Computed values

## Mo3Rh5 (Amm2), neutral V_Rh (site 2 of 3), 32-atom supercell
r2SCAN meta-GGA results
density of states within about 0.4 eV of the Fermi level: 0.799 states/eV per atom

## HfFeB4 (Cmmm), Ga_B (site 2 of 3), 1/16 substitution
SG4 results
density of states within about 0.4 eV of the Fermi level: 0.374 states/eV per atom

## TiMo2Si2C5 (R3m)
vdW-DF-cx results
density of states within about 0.4 eV of the Fermi level: 0.385 states/eV per atom

## B20 nickel monosilicide (P213), vanadium substitutional on silicon, 1/16 substitution
r²SCAN+SOC results
density of states within about 0.4 eV of the Fermi level: 0.427 states/eV per atom

## CsCl-type cobalt monosilicide (Pm-3m), In_Co, 12.5% In doping
DFT-LDA results
density of states within about 0.4 eV of the Fermi level: 0.750 states/eV per atom
largest spin moment on one atom: 0.000 μB
spin polarisation near the Fermi level: -1.93 %

## HfCu4Al (F-43m)
mBEEF results
density of states within about 0.4 eV of the Fermi level: 0.422 states/eV per atom

## In3Te4 (P-43m)
r2SCAN meta-GGA results
density of states within about 0.4 eV of the Fermi level: 0.527 states/eV per atom

## CrPt6In (P4/mmm), Cu_Cr, 1/4 substitution
r²SCAN+rVV10 results
density of states within about 0.4 eV of the Fermi level: 0.864 states/eV per atom
spin polarisation near the Fermi level: 25.92 %
largest spin moment on one atom: 3.081 μB